DFT results

Crystal & Symmetry & System & Method & Remark & Surface energy γ [J m⁻²] \\
\hline
K4HgP2 & #166 & (11-20)-oriented surface, 14.0 Å thick layer & PET-OMat-S (machine-learned potential) & - & 0.26 \\
LaCu2InGe & #129 & (100)-oriented surface, 4.3 Å thick layer & DFT-r2SCAN & - & 1.22 \\
Co4PtNi & #25 & (110)-oriented surface, 4.1 Å thick layer & EAM (force field) & - & 2.17 \\
Pd6Ag2B & #225 & (111)-oriented surface, 18.5 Å thick layer & HSE12s & doubtful: it includes the strain energy of another functional's geometry & 1.04 \\
InGa3P3As & R3m & (11-20) surface, 9.9 Å film & DFT-r2SCAN & - & 0.68 \\
Sr2Pt2Al3 & #12 & (001)-oriented surface, 19.4 Å thick layer & MACE-MPA-0 (machine-learned potential) & - & 0.92 \\
AcOBr (actinium oxybromide) & #129 & (100)-oriented surface, 4.3 Å thick layer & DFT-PBEsol & - & 0.50 \\
CaMgYZn & #99 & (110)-oriented surface, 12.6 Å thick layer & HSE12s & doubtful: it includes the strain energy of another functional's geometry & 0.81 \\
ScRhCoSi2 & #119 & (100)-oriented surface, 5.8 Å thick layer & PET-OMat-S (machine-learned potential) & - & 2.04 \\
W2NiP3 & #12 & (100)-oriented surface, 18.2 Å thick layer & PET-OMat-S (machine-learned potential) & - & 1.71 \\
InSeO3F & #11 & (010)-oriented surface, 10.2 Å thick layer & DFT (LDA) & doubtful: it includes the strain energy of another functional's geometry & 0.46 \\
Sc3RhGaAl2Sn2 & #38 & (010)-oriented surface, 6.0 Å thick layer & r2SCAN+rVV10 & - & 1.30 \\
Cs2PtF6 (cesium hexafluoroplatinate(IV)) & #225 & (110)-oriented surface, 9.5 Å thick layer & vdW-DF-C09 & doubtful: it includes the strain energy of another functional's geometry & 0.30 \\
InGaPSb & #8 & (010)-oriented surface, 4.2 Å thick layer & PET-MAD-S 1.6+D3(BJ) (machine-learned potential) & - & 0.56 \\
Mg2Zn3S4Se & #8 & (010)-oriented surface, 5.9 Å thick layer & OFR2 & doubtful: it includes the strain energy of another functional's geometry & 0.59 \\
BaSrCa2Sb2O & #107 & (100)-oriented surface, 12.0 Å thick layer & MS0 & doubtful: it includes the strain energy of another functional's geometry & 0.93 \\